Calculated properties

rSCAN predicts that NbSi2C3 (Imm2) has a density of states N(E) averaged over approximately E$_{F}$ ± 0.2 eV of 0.408 states/eV per atom.

PBE+D3(BJ) predicts that Mo4S6SeTe (Pm) (at 4 GPa) (remark: doubtful: the gap is so narrow that the bands may be inverted) has a direction-averaged hole mass m$_{h}$ (harmonic mean) of 0.704 m0.

WC gives YSc$_{2}$AlN$_{4}$ (yttrium scandium aluminum nitride) (C2) (remark: doubtful: it includes the strain energy of another functional's geometry) an E$_{f}$ of -1.9 eV per atom.

DFT (r2SCAN) predicts that Pb2SiSe4 (P21/c) has a minimum distance from Se to its nearest neighbors of 2.272 Å and a longest Se–X distance (X = first-shell neighbor) of 2.289 Å.

DFT (PBE) predicts that Cs2PdAgF6 (Fm-3m) has a V/N of 18 Å3/atom.

HSE06@PBE gives Mg$_{3}$Pb$_{3}$Zn$_{2}$S$_{8}$ (magnesium lead zinc sulfide) (C2/m) a theoretical band gap E$_{g}$ of 1.5 eV.

MACE-MPA-0 (machine-learned potential) predicts that Cd$_{2}$AsCl (P3m1) (+2% [0001] uniaxial strain) (remark: doubtful: it relaxed to a cell whose proportions differ from the given one's by over 8%) has a strain energy of 0.754 meV/atom and an applied uniaxial stress (σ > 0 for tension) of 0.396 GPa.

DFT (r2SCAN) gives BaCaSn$_{2}$O$_{6}$ (barium calcium tin oxide) (P4/mmm) a minimum optical phonon frequency ω$_{min}$ at the Γ point (imaginary modes negative) of -113.5 cm^-1.

DFT (PBE) predicts that a sheet of Mo2SeS3 (-1.6% uniaxial strain along a shortest lattice vector) has an E$_{vac}$ − E$_{CBM}$ of 3.8 eV.

DFT (PBEsol) gives RuIrGeSi (P4mm) a ρ$_{0}$ × λ (∥ c) of 10.04 10⁻¹⁶ Ω m².

SevenNet-0 (machine-learned potential) predicts that an atomically thin sheet of NbSe$_{2}$ (niobium selenide) has an E$_{f}$ of -0.9 eV per atom.

DFT (LDA) gives WMo$_{3}$Te$_{8}$ (tungsten molybdenum telluride) (Pmm2) ((010) plane strained biaxially by +1.6%) a direction-averaged hole mass m$_{h}$ (harmonic mean) of 1.227 m0.

DFT (LDA) gives CdSn$_{5}$S$_{6}$ (cadmium tin sulfide) (Pm) an electron band mass of 0.32 m0.

DFT (PBEsol) predicts that Pd$_{3}$Ni$_{3}$GeSi$_{2}$ (P-6) has a V/N of 13 Å3/atom.

optB86b-vdW gives HfGeSi$_{2}$O$_{8}$ (Pm) ((010) plane strained biaxially by -1.5%) a theoretical E$_{g}$^dir of 2.140 eV.

HSEsol gives TaNbP$_{2}$ (tantalum niobium phosphide) (Imm2) (+2.25% [010] uniaxial strain) a theoretical band gap E$_{g}$ of 0.0 eV.

PET-MAD-S 1.6 (machine-learned potential) predicts that RbPb2PBr2 (P-6m2) (-2% biaxial strain in the (0001) plane) (remark: without LO-TO splitting) has a highest Γ-point phonon frequency of 229 cm^-1.

rev-vdW-DF2 gives Sr$_{2}$Ca$_{2}$As$_{2}$O (Cmm2) ((100) plane strained biaxially by +2%) an electron band mass of 0.28 m0.

r2SCANh gives TiSiO$_{4}$ (F-43m) (initial structure: I-4) a theoretical band gap E$_{g}$ of 5.5 eV.

Experiment gives CaTiO3 (Pnma) an electronic permittivity of 6 (square of refractive index). Experiment gives CaTiO3 (perovskite, orthorhombic, Pnma) a refractive index of 2.3 (single crystal, at 589 nm, mean refractive index) and a size of the birefringence of 0.002 (single crystal, at 589 nm). DFT (PBE) predicts that cubic CaTiO3 (Pm-3m) has a minimum optical phonon frequency ω$_{min}$ at the Γ point (imaginary modes negative) of -144.9 cm^-1, an ε$_{∞}$ (isotropic average) of 6.288, a zero-frequency electronic refractive index (directional average) of 2.508 and a birefringence Δn (n$_{e}$ − n$_{o}$) of 0.000.

DFT (PBEsol) gives YAlO3 (R-3) a direction-averaged hole mass m$_{h}$ (harmonic mean) of 1.624 m0.

DFT (PBE) gives YAlN$_{2}$ (yttrium aluminum nitride) (R-3m) (remark: without LO-TO splitting) a highest Γ-point phonon frequency of 609 cm^-1.

DFT (PBEsol) gives Au$_{3}$InSb (gold indium antimonide) (P2/m) a V/N of 22 Å3/atom.

DFT (PBEsol) predicts that MgZn$_{3}$Se$_{2}$Te$_{2}$ (P3m1) (ε$_{biax}$ = +2.4% in the (0001) plane, all other strains zero) has a direction-averaged hole mass m$_{h}$ (harmonic mean) of 0.300 m0, a strain energy of 10.19 meV/atom and a mean biaxial stress (tension positive) of 2.581 GPa.

DFT (PBEsol) gives an atomically thin sheet of PbMnCl$_{2}$I$_{2}$ a lattice constant a of 3.989 Å, a lattice parameter b of 7.298 Å, an average nearest-neighbor distance of 2.723 Å, a thickness between the outermost atoms of 3.852 Å, a minimum distance from I to its nearest neighbors of 2.852 Å and a longest I–X distance (X = first-shell neighbor) of 3.174 Å.

r2SCAN+D3(BJ) predicts that LaAlTe$_{3}$ (lanthanum aluminum telluride) (P3m1) has a Voigt–Reuss–Hill shear modulus of 13.71 GPa, a Hill-averaged Young's modulus of 35.04 GPa, an elastic stiffness coefficient c$_{11}$ of 55.34 GPa, an elastic stiffness coefficient c$_{12}$ of 21.08 GPa and an elastic stiffness coefficient c$_{13}$ of 13.90 GPa.

DFT (PBE) gives K$_{3}$Co$_{2}$Cl$_{7}$ (potassium cobalt chloride) (I4/mmm) a highest spin moment of any atom of 2.495 Bohr magnetons.

MACE-MPA-0 (machine-learned potential) gives RhRu2Al6 (C2/m) (at 15 GPa) a V/N of 15 Å3/atom.

RPBE gives the Ti-Cu-Al compound Ti$_{2}$CuAl (Pmmm) (fixed Mn$_{2}$CuAl cell) a density of states N(E) averaged over approximately E$_{F}$ ± 0.2 eV of 0.948 states/eV per atom and a ⟨v$_{F}$⟩ of 2.929 10⁵ m/s.

DFT (PBE) gives HfNbCSi (R3m) an E$_{f}$ of -0.6 eV per atom.

PBE0@PBE predicts that an atomically thin sheet of PbSeO$_{3}$ (biaxially strained in plane by +1.5%) has an E$_{vac}$ − E$_{CBM}$ of 1.6 eV.

DFT (r2SCAN) predicts that PdNiPt$_{2}$O$_{6}$ (palladium nickel platinum oxide) (Cmmm) has a net spin moment of 0.0 μB per atom.